First-principles data

Within PBEsol ΔSCF on r2SCAN+rVV10 geometries, a surface Hf atom (bonded to 7 O; 1.8 Å below the adsorbate-free surface's top heavy atom) beside intact adsorbed Hf(OMe)4 on hydroxylated monoclinic HfO2(-111), with 2.3 terminal OH and 2.3 bridging OH per nm² (coverage 0.76 per nm²) (remark: its lab check passed, but had no case like this; its calibration, in a metal, may not carry over; a bond of the surface opens; less sure for a transition metal in a compound) is found to have an E_B(Hf 4f7/2) (adsorbate-free surface E_vac = 0, calibrated to one experimental line) of 20.98 eV.